Computed values

| Crystal | Space group | Case | Functional | Remark | Result |
|---|---|---|---|---|---|
| ABW-type RbAlSiO4 | - | - | DFT (r2SCAN) | signs depend on the cell's orientation | electro-optical coefficient r23 -1.18 pm/V; electro-optical coefficient r42 -0.90 pm/V; electro-optical coefficient r13 0.72 pm/V; electro-optical coefficient r33 -0.37 pm/V; electro-optical coefficient r51 0.36 pm/V |
| HfAu | P4/nmm | - | DFT (r2SCAN) | - | Drude plasma frequency in the a direction 4.8 eV; c-axis plasma frequency 3.7 eV |
| ordered Sn0.25Ge0.25Si0.5 | I-42d | - | DFT (r2SCAN) | - | maximum longitudinal piezoelectric modulus e 0.03 C/m²; largest longitudinal piezoelectric charge coefficient 0.3 pC/N; largest shear piezoelectric strain coefficient 0.6 pC/N; magnitude of the hydrostatic piezoelectric strain constant 0.0 pC/N; effective g33 along the optimum direction 2.1 mV m/N; square of the maximum thickness-mode electromechanical coupling factor 0.0 % |
| SrLaAuSeS2 | Cmcm | - | r²SCAN+rVV10 | has imaginary modes | most negative phonon frequency -26 1/cm; ω_max 277 1/cm; maximum ωLO(Γ) 272 1/cm |
| MnPd2Pt5 | I4/mmm | - | DFT (PBEsol) | - | ωp for majority-spin electrons 4.4 eV; majority-spin density of states at the Fermi level 0.62 per eV per atom; majority-spin electron–phonon coupling constant λ 0.27; electron–phonon transport coupling constant λtr for majority-spin carriers 0.28; Drude plasma energy ħω_p in the minority-spin channel 3.3 eV; N(EF) for minority spin 0.43 per eV per atom |
| AgBS2 | I-42d | free carriers (electrons) | HSE06 + SOC | - | maximum power factor divided by relaxation time at 300 K 2.5 ×10¹⁰ W/(m K² s); maximum power factor divided by relaxation time at 600 K 7.9 ×10¹⁰ W/(m K² s); maximum power factor divided by relaxation time at 900 K 21 ×10¹⁰ W/(m K² s) |
| InHfTaO6 | P-31c | - | DFT (r2SCAN) | - | average vibrational frequency of the indium atoms 158 1/cm; average vibrational frequency of the hafnium atoms 157 1/cm; average vibrational frequency of the tantalum atoms 178 1/cm; average vibrational frequency of the oxygen atoms 456 1/cm |
| SnAs4Se7 | P-3m1 | - | r²SCAN+rVV10 | has imaginary modes | most negative phonon frequency -67 1/cm; ω_max 245 1/cm |